Simulation summary

## CoPd (P4/mmm)
PBEsol results
resistivity times mean free path, ρλ (mean over directions): 6.243 10⁻¹⁶ Ω m²
resistivity times mean free path, ρλ (in the basal plane): 6.275 10⁻¹⁶ Ω m²
resistivity times mean free path, ρλ (along c): 6.181 10⁻¹⁶ Ω m²
energy of mixing from Pd and Co in the Fm-3m structure: 74.90 meV/atom